- CH3* → CH2* + H* on Mo(111): rev-vdW-DF2 (remark: this method missed its lab check) activation energy from the adsorbed reactant 0.70 eV
- CH3NHCH2 adsorbed on Ru(0001): rev-vdW-DF2 closest C(ads)–Ru(surf) contact 2.17 Å, closest H(ads)–Ru(surf) contact 2.02 Å, closest N(ads)–Ru(surf) contact 2.17 Å, longest C-H bond length in the adsorbate 1.15 Å, d_C–N of the adsorbed species 1.48 Å, d_N–H of the adsorbed species 1.03 Å
- iridium (Ir) (Fm-3m), Al on one Ir site paired with O displaced from the center of a second, vacant Ir site, 108-site supercell, pair separation 1.79 Å, lattice-site separation 2.72 Å, no common host neighbors, O coordinated by 2 Ir: r²SCAN nearest O–Ir separation 2.00 Å, off-centre shift of oxygen relative to its lattice site 1.37 Å
- amorphous SiOCN with 11% H (modelled as Si40O40N18C10H14), reaction Si-C + NH3 → Si-NH2 + H-C of one molecule with one Si-C bond, lowest found in a search over such bonds: PBE0-D3(BJ) on r2SCAN+rVV10 geometries (remark: the same calculation in r2SCAN+rVV10 missed its lab check on reaction energies; the glass is a bond-switching model) energy change on reaction, starting from the free gas and the gas-free glass (negative when favoured) -2.72 eV
- non-crystalline InGaZnO4, O atom (bonded to 2 In, 1 Ga and 1 Zn; 3.20 Å from the defect) at an O vacancy (charge 0; the missing O was bonded to 2 In and 1 Zn; nearest metals In at 1.7 Å, In at 2.0 Å, Zn at 2.6 Å, Ga at 3.4 Å and Ga at 3.7 Å): r²SCAN (remark: such values missed their lab check; a learned potential made the glass) C_Q(¹⁷O) -1.80 MHz, quadrupolar asymmetry 0.84
- methyl-functionalized amorphous SiO2 (model of SiOCH) with 2.8 Si-CH3/nm² and 1.4 OH/nm², reaction O-H* + MoO2Cl2 → O-MoO2Cl* + HCl at a full inhibitor layer of butylphosphonic acid (bound by BuPO3H2 + OH* → PC4H10O3* + H2O; 0.7 per nm²), 1.45 nm² periodic slab, gas held at 10 Pa: transition-state theory on optB88-vdW//r2SCAN+rVV10 (remark: not checked against measurements; an unconfirmed saddle; one patch of a glass that a learned potential made; the separated products may be too high; the slab may have a lower form; with estimated vibrations) log10 of the net rate per site in s⁻¹ at 250 °C, ignoring competing reactions -6.1, log10 of the net rate per site in s⁻¹ at 400 °C, ignoring competing reactions -4.8, log10 of the net rate per site in s⁻¹ at 550 °C, ignoring competing reactions -3.9
- gas-phase formation of the bare Al⁺ ion via e⁻ + Al(OH2) → Al⁺ + H2O + 2e⁻: ωB97M-V//ωB97X-D3(BJ) (remark: not checked against measurements; a structure keeps a stray imaginary mode; the neutral has a lower form) 0 K thermochemical limit for the reaction 5.97 eV
- the aqueous cleavage of the Si-Si bond of SiH2F-SiH3 (a cluster model of silicon) by HF2⁻, 3 further explicit waters, etchant at 1 mol/L, associative path: r2SCAN-D4/SMD//B3LYP-D4 (remark: this method missed its lab check) overall free-energy barrier ΔG‡ (25 °C, largest climb from the reactants or any earlier minimum) 65.3 kJ/mol, base-10 logarithm of the per-bond Eyring rate in s⁻¹ at 25 °C and an etchant concentration of 1 mol L⁻¹ 1.4
- tantalum diboride (TaB2) (P6/mmm), Al(Ta): RPBE on r2SCAN geometries (remark: not checked against measurements) solution energy of Al relative to bulk Al and bulk Ta 1.99 eV
- SiClOH(ads) → OH(ads) + SiCl(ads) on Mo5Si3(110) with Si termination: harmonic transition-state theory on RPBE//rev-vdW-DF2 decadic logarithm of the forward rate coefficient in s⁻¹ at 200 °C 2.1, decadic logarithm of the forward rate coefficient in s⁻¹ at 300 °C 3.9, decadic logarithm of the forward rate coefficient in s⁻¹ at 400 °C 5.2, log10 of the reverse reaction rate per site in s⁻¹ at unit coverages and 300 °C 7.0
- 180° domain wall on the (100) plane of Pca2_1 Hf0.5Zr0.5O2, with the tetragonal pattern kept and the polar layers in register, cations ordered in planes that alternate along c, at -1% biaxial strain across the polar axis: LDA on r2SCAN+rVV10 geometries (remark: not checked against measurements; the cell's two walls differ) domain-wall energy 255.1 mJ/m², barrier for the whole wall to move one step, with oxygen staying in its cation tetrahedron 93.1 mJ/m²
- diamond cubic Si (Fd-3m), Ge on Si's site next to interstitial N, charge 0, spin 1/2, about Cs symmetry, nucleus: Si with 4 Si at 2.36 to 2.45 Å, 5.67 Å from the atom with the most spin: r2SCAN on HSE06 geometries (remark: the isotropic part lacks core polarization) isotropic HFCC of ²⁹Si -91.0 MHz, anisotropic HF interaction constant b for ²⁹Si (defined by A∥ = a + 2b) -6.48 MHz